Formula & System & Method & Remark & C_Q(⁷¹Ga) [MHz] \\
\hline
amorphous InGaZnO4 & Ga atom (bonded to 5 O; 3.85 Å from the defect) at an O vacancy holding two H (charge 0; as two H on metals; the missing O was bonded to 3 In and 1 Zn; nearest metals Zn at 1.9 Å, In at 2.2 Å, In at 2.2 Å, In at 2.3 Å and Zn at 3.0 Å) & LAK on r²SCAN geometries & such values missed their lab check; a learned potential made the glass & 10.2 \\